| crystal | method | remark | result |
|---|---|---|---|
| the gas-phase reaction Si(OMe)4 + HF → SiF(OMe)3 + MeOH | ωB97M-V//PBE0-D3(BJ) | not checked against measurements; the barrier from the reactants' complex may be much higher | ΔH‡ (298 K), one step, relative to separated reactants 50.4 kJ mol⁻¹; activation Gibbs energy ΔG‡ at 298 K and 1 bar for a single step, with separated reactants as the zero of energy 96 kJ mol⁻¹; activation Gibbs energy ΔG‡ at 500 K and 1 bar for a single step, with separated reactants as the zero of energy 125 kJ mol⁻¹; activation Gibbs energy ΔG‡ at 700 K and 1 bar for a single step, with separated reactants as the zero of energy 155 kJ mol⁻¹ |
| the gas-phase reaction MoOCl3 + H2 → Mo(O)HCl2 + HCl | r²SCAN-D4//PBE0-D3(BJ) | not checked against measurements | ΔH‡ (298 K), one step, relative to separated reactants 101.5 kJ mol⁻¹ |